First-principles data

Within revPBE, GaBAs2 (R3m) is found to have an E_form of 0.0 eV/atom. Within DFT (PBEsol), NbAs (I41md) is found to have an isotropic shear modulus μ (Hill approximation) of 95.96 GPa, an E_Hill of 244.0 GPa, an elastic stiffness c11 of 292.1 GPa, an elastic stiffness c12 of 154.5 GPa, an elastic stiffness c13 of 122.5 GPa and an elastic stiffness c33 of 235.6 GPa. TiNi2Sn (Fm-3m) was studied in DFT (LDA), where its K0 equals 191 GPa. diamond cubic silicon (at p = 8 GPa) was studied in DFT (PBEsol) (remark: doubtful), where its average linear CTE at 300 K equals -0.192 ppm/°C. Experiment gives Si (Fd-3m) at ambient pressure a linear thermal expansion coefficient of 2.6 10⁻⁶/K (substrate). Within PET-OMAD-S (machine-learned potential), WC-type HfS (P-6m2) is found to have a V/N of 17 Å³/atom. Within MACE-MPA-0 (machine-learned potential), rhombohedral HfSiC2 (R3m, #160) (under uniaxial strain of +1% in the [0001] direction) is found to have a V/N of 13 Å³/atom. Within DFT (PBEsol), trigonal Ti2AgAl (P3m1, #156) (remark: without LO-TO splitting) is found to have a highest phonon wavenumber at q = 0 (without LO–TO splitting) of 322 1/cm. trigonal NiGa2 (P-3m1, #164) was studied in DFT (PBE), where its mean density of states in a window of roughly ±0.2 eV centred on EF equals 0.469 states/eV per atom.